First-principles data

We ran SCAN on TlAuPd₂ [P4₂/mmc] and found that its DOS within ~0.4 eV of EF is 0.363 states/eV per atom. When P [Cmme] is calculated with OFR2, the DOS within ~0.4 eV of EF is 0.468 states/eV per atom. We ran GGA-PBEsol on IrO₂ [Pa3̄] ((001)-plane biaxial strain: -1.5%) and found that its DOS within ~0.4 eV of EF is 0.608 states/eV per atom, its energy relative to the unstrained structure is 7.119 meV per atom and its mean biaxial stress (tension positive) is -7.635 GPa. We ran GGA-PBEsol on Mn3Cu5 [P2/m] and found that its DOS within ~0.4 eV of EF is 0.788 states/eV per atom, its shear modulus (VRH average) is 63.00 GPa, its VRH-averaged elastic modulus E is 164.5 GPa, its maximum site-projected spin moment is 3.233 μ_B, its Poisson's ratio from the Hill-averaged bulk and shear moduli is 0.306 and its aggregate compressional wave velocity VP is 5.143 km s⁻¹. We ran rVV10 on V₂WHf₂Se₁₀ [P3̄m1] and found that its DOS within ~0.4 eV of EF is 0.523 states/eV per atom, its spin polarization P close to the Fermi level is 49.44 %, its maximum site-projected spin moment is 1.252 μ_B, its MCA energy (positive for easy-axis anisotropy) is -0.059 meV per atom, its uniaxial magnetocrystalline anisotropy constant Ku (positive for easy axis) is -0.413 MJ/m³ and its orbital magnetic moment μL of the most magnetic species is -0.021 μ_B. When NiPt₆Fe [P4/mmm] ((001)-plane biaxial strain: +1.5%) is calculated with GGA-PBEsol, the DOS within ~0.4 eV of EF is 1.258 states/eV per atom, the spin polarization P close to the Fermi level is -16.55 %, the maximum site-projected spin moment is 3.173 μ_B, the energy relative to the unstrained structure is 5.697 meV per atom and the mean biaxial stress (tension positive) is 4.073 GPa. When Sc5HfN6 [C2/m] (-1.5% uniaxial strain along [100]) is calculated with TM, the DOS within ~0.4 eV of EF is 0.122 states/eV per atom. When VPd4Au3 [Fmmm] (-3% biaxial strain in the (001) plane, other dimensions held) is calculated with GGA-PBEsol, the DOS within ~0.4 eV of EF is 0.748 states/eV per atom, the maximum site-projected spin moment is 1.151 μ_B and the mean biaxial stress (tension positive) is -14.92 GPa.